Calculated properties

Q: What does HSE06 give for an N-Si2 dangling bond near the polar Al0.25Ga0.75N/Si3N4 interfaces (2.7 Å into the amorphous Si3N4 from interface 1, the metal face, (0001), of Al0.25Ga0.75N against Si3N4, total charge 0, reaction: N• + H2 → N-H + H) (remark: one path at one site in one model; the dangling bond's spin starts on another atom; the released atom ends up bonded, not free; not checked against measurements)?
A: The energy of the initial state relative to the neutral dangling bond alone and H2 in the gas is 0.84 eV, the energy of the final state relative to the neutral dangling bond alone and H2 in the gas is -0.84 eV and the reaction energy from separated reactants to separated products is -0.29 eV.

Q: What does DD-RSH-CAM give for the Ga_Dy defect in C-type Dy2O3 (Wyckoff 8a site, 6-fold coordinated by O, mean neighbour distance 2.28 Å)?
A: The distance from the Ga atom to its nearest neighbour, O (charge +2) is 1.88 Å, the displacement of the Ga atom from the lattice site (charge +2) is 0.38 Å, the distance from the Ga atom to its nearest neighbour, O (charge 0) is 2.06 Å and the displacement of the Ga atom from the lattice site (charge 0) is 0.01 Å.

Q: What does DLPNO-CCSD(T)/CBS//B3LYP-D4 plus ωB97M-V/SMD solvation with no outer waters give for the aqueous equilibrium [SbF3(OH)3]⁻ + HF ⇌ [SbF4(OH)2]⁻ + H2O (remark: not checked against measurements, and ωB97M-V/SMD's mean absolute error on binding constants is 8.1 log units)?
A: The log10 of the equilibrium constant at 25 °C is 5.6.

Task: estimate the optB88-vdW//rev-vdW-DF2 result for adsorbed SiHBr on the Mo–Si-terminated t-MoSi2(110) surface (t = tetragonal) (remark: the same calculation in rev-vdW-DF2 missed its lab check; some starts fell apart, so it may be short-lived).
Answer: formation energy (against SiH4(g), HBr(g) and H2(g)) -1.83 eV